formula	symmetry	system	theory	remark	result
Sr2AgGeSi2	Fmmm	-	PBEsol	-	density of states within about 0.4 eV of the Fermi energy 0.248 states/eV per atom
Ti$_{3}$IrRh$_{2}$	P4/mmm	(101)-oriented surface, 8.4-Å-thick slab	r²SCAN	-	nearest-neighbor distance averaged over all atoms 2.551 Å; film thickness (nucleus to nucleus) 7.669 Å; shortest interatomic distance d$_{min}$ 2.517 Å
NiV2F12	P-1	neutral Ni-on-V antisite, 45-atom cell, from the pure elements	r2SCAN+rVV10	doubtful	formation enthalpy 9.18 eV
Pd$_{3}$Tl$_{2}$Se$_{2}$	R$\bar{3}$m	sulfur replacing selenium, site fraction 1/8	r²SCAN	-	lattice constant a 5.853 Å; unit cell dimension c 14.95 Å; mean dopant-site bond length (CN = 3) 2.339 Å; per-atom volume change ΔV/V$_{0}$ -0.643 %
Zn$_{5}$CdS$_{2}$SeTe$_{3}$	Cm	-	Stillinger-Weber (force field)	-	volume per atom 25.4 Å3/atom
Cd2P3I	C2/c	Te substituting for I, 1 in 6	HSE06	doubtful: it includes the strain energy of another functional's geometry	ΔE$_{sub}$ 1.55 eV
Sn4PtS9Se	Cm	-	HISS	-	calculated direct band gap 2.419 eV
Rb$_{3}$PtH$_{5}$	P4/mbm	neutral native rubidium interstitial, 36-atom supercell, referenced to the pure elements	r²SCAN	-	formation enthalpy 1.72 eV